Simulation summary

## (100)-oriented VNbO₄ surface (Cmm2), 13.1 Å thick film
DFT (r2SCAN) results
density of states N(E) averaged over approximately E_F ± 0.2 eV: 0.335 states/eV per atom
spin polarisation of the electronic states near the Fermi level: 77.42 %
highest spin magnetic moment among all atomic sites: 1.754 Bohr magnetons

## (10-10)-oriented BaPt₂CuGa₄ surface (R-3m), 3.7 Å thick film
DFT (r2SCAN) results
density of states N(E) averaged over approximately E_F ± 0.2 eV: 0.525 states/eV per atom

## (10-10)-oriented Hf₂TiAl₃ surface (P6₃/mmc), 9.2 Å thick film
hybrid DFT (HSE06) results
density of states N(E) averaged over approximately E_F ± 0.2 eV: 0.672 states/eV per atom

## Ir₄Zn₅ (I4/mmm)
hybrid DFT (HSE06) results
density of states N(E) averaged over approximately E_F ± 0.2 eV: 0.409 states/eV per atom

## Ag₂CuSbSe₄ (I-42m)
DFT (PBEsol) results
density of states N(E) averaged over approximately E_F ± 0.2 eV: 0.360 states/eV per atom
arithmetic mean of the Voigt and Reuss shear moduli: 13.84 GPa
Young's modulus (Voigt–Reuss–Hill average): 38.53 GPa
C11: 68.64 GPa
C12: 51.55 GPa
C13: 55.53 GPa

## (100)-oriented CaFeNiSi₂ surface (I-4m2), 5.8 Å thick film
PBEsol+SOC results
density of states N(E) averaged over approximately E_F ± 0.2 eV: 0.659 states/eV per atom
highest spin magnetic moment among all atomic sites: 1.817 Bohr magnetons
max. abs. orbital moment on a single atom: 0.046 Bohr magnetons

## TaWN (P31m)
hybrid DFT (HSE06) results
density of states N(E) averaged over approximately E_F ± 0.2 eV: 0.347 states/eV per atom

## (11-20)-oriented CuGaSn surface (R-3m), 10.7 Å thick film
hybrid DFT (HSE06) results
remark: doubtful
density of states N(E) averaged over approximately E_F ± 0.2 eV: 0.285 states/eV per atom

## PdPtSb2 (P-3m1)
hybrid DFT (HSE06) results
density of states N(E) averaged over approximately E_F ± 0.2 eV: 0.388 states/eV per atom
mean carrier speed at the Fermi energy: 8.626 10⁵ m/s

## BaPdGe3, (100) film, about 9 Å thick, with Ni for the outermost Pd
hybrid DFT (HSE06) results
remark: doubtful
density of states N(E) averaged over approximately E_F ± 0.2 eV: 0.341 states/eV per atom

## NbPd2, (010) film, about 10 Å thick
HSE12 results
density of states N(E) averaged over approximately E_F ± 0.2 eV: 0.466 states/eV per atom

## Ti4Ir3 (P63/m), (10-10) surface, 12.9 Å film
HSE12s results
density of states N(E) averaged over approximately E_F ± 0.2 eV: 0.439 states/eV per atom

## (010)-oriented PdZn₅ surface (Amm2), 8.4 Å thick film
vdW-DF3-opt1 results
density of states N(E) averaged over approximately E_F ± 0.2 eV: 0.317 states/eV per atom

## Hf₃RhCu₂, (110) surface slab, parent-cubic {110} orientation, with a thickness of about 9 Å
HSE03 results
density of states N(E) averaged over approximately E_F ± 0.2 eV: 0.741 states/eV per atom

## MgIn2As2, (10-10) film, about 10 Å thick (on the ordered crystal's own axes)
DFT (r2SCAN) results
remark: doubtful
density of states N(E) averaged over approximately E_F ± 0.2 eV: 0.567 states/eV per atom

## (11-20)-oriented TaCoNiSi₃ surface (R3m), 5.8 Å thick film
HSE12s results
density of states N(E) averaged over approximately E_F ± 0.2 eV: 0.293 states/eV per atom